{"compound": "aqueous [Co(NO3)(OH)(H2O)4]", "system": "octahedral, quartet, ligand bound by 1 O; ligand, in any protonation state: nitrate", "method": "B3LYP-D4/C-PCM with no outer waters", "Co-O(ligand) coordination bond length [Å]": 2.220, "Co–O(hydroxo) bond length [Å]": 1.935, "shortest bond distance between cobalt and an aqua ligand [Å]": 2.137, "maximum Co–O distance to coordinated water [Å]": 2.193}